Computed values

Within r2SCAN, LaAsS2 (Cm) is found to have a V/N of 31.0 Å³ per atom.

Within PBEsol, Lu6In3PN2 (No. 12) is found to have a V/N of 20.3 Å³ per atom.